Simulation summary

Crystal	System	Functional	Remark	Result
Pm-3m LaPd3(100) on Pnma YF3(010)	-	r²SCAN+rVV10 with HSE06 band edges	this method failed a lab check: a barrier's change between two metals on one substrate	ΦBn 2.44 eV; ΦBp 7.87 eV
CoF2(101) (P42/mnm)/MoS2(0001) (R3m)	-	r²SCAN+rVV10	-	separation work 0.37 J/m^2; smallest cross-interface atomic separation 2.89 angstrom; interfacial dipole shift 0.33 eV
Lu2Si2O7(110) (C2/m)/WS2(0001) (P63/mmc)	-	r²SCAN+rVV10	-	separation work 0.33 J/m^2; smallest cross-interface atomic separation 2.84 angstrom; interfacial dipole shift 0.24 eV
P63/mmc Ti2GaN(0001) on I-42d CuGaSe2(110)	-	r²SCAN+rVV10 with HSE06 band edges	this method failed a lab check: a barrier's change between two metals on one substrate	ΦBn 0.00 eV; ΦBp 1.36 eV
WSe2(0001) (P63/mmc)/MoS2(0001) (P63/mmc)	-	r²SCAN+rVV10	-	separation work 0.41 J/m^2; smallest cross-interface atomic separation 3.62 angstrom; interfacial dipole shift -0.18 eV
Sn in place of Ge or Si at the interface of C49-TiSi2(010) on Si0.5Ge0.5(001)	1.62×10¹⁴ per cm²	HSE06	an idealized interface; the same calculation in r2SCAN failed its lab check	E_seg (relative to bulk Si0.5Ge0.5) -0.29 eV; energy change on moving the dopant from bulk C49-TiSi2 to the interface -1.40 eV; difference in impurity formation energy, bulk C49-TiSi2 minus bulk Si0.5Ge0.5 1.11 eV; electron Schottky barrier height shift, doped minus undoped 0.08 eV
InGaSb2(100) (P-4m2) [zincblende (110)]/Pb2O3(100) (P21/c)	-	r²SCAN+rVV10	-	separation work 0.65 J/m^2; smallest cross-interface atomic separation 1.77 angstrom; interfacial dipole shift -0.09 eV
Ir(111)–YAlO3(100) interface	-	r²SCAN+rVV10	this method failed a lab check: a work of adhesion's change between two substrates	ideal work of separation (W_sep) 1.44 J/m^2; work of adhesion (capped at twice the metal surface energy) 1.44 J/m^2; Young–Dupré contact angle 120 deg
ScB2(11-20) (P6/mmm)/AlGa3N4(010) (Cm) [wurtzite (11-20)]	-	r²SCAN+rVV10	-	smallest cross-interface atomic separation 1.64 angstrom; interfacial dipole shift 0.07 eV
R3m MoS2(0001) on Fm-3m LiF(100)	-	r²SCAN+rVV10 with HSE06 band edges	-	VBO (film relative to the substrate) 3.62 eV; CBO (film relative to the substrate) -6.82 eV
LaSi2/CdTe(001) metal-semiconductor junction	-	r2SCAN	-	interfacial energy γ -0.60 J/m^2
CaTe(100) (Fm-3m)/Sc2S3(111) (Fddd) heterostructure	-	r²SCAN+rVV10 with HSE06 band edges	-	VBO (film relative to the substrate) 1.51 eV; CBO (film relative to the substrate) 1.60 eV
LaS(100) (Fm-3m)/LaSF(001) (P4/nmm)	-	r²SCAN+rVV10	this method failed a lab check: work of separation	separation work 1.35 J/m^2
R-3m Al4C3(0001) on Pnma Ca2Si(100)	-	r²SCAN+rVV10 with HSE06 band edges	-	VBO (film relative to the substrate) -1.75 eV; CBO (film relative to the substrate) -0.28 eV
BaMg2Bi2(10-11) (P-3m1)/Cu2ZnSiS4(010) (Pmn21) heterostructure	-	r²SCAN+rVV10 with HSE06 band edges	-	VBO (film relative to the substrate) 2.08 eV; CBO (film relative to the substrate) -0.05 eV
LiPd(10-10) (P-6m2)/NbN(100) (Fm-3m)	-	r²SCAN+rVV10	-	separation work 2.08 J/m^2; smallest cross-interface atomic separation 2.10 angstrom; junction contact potential 1.45 eV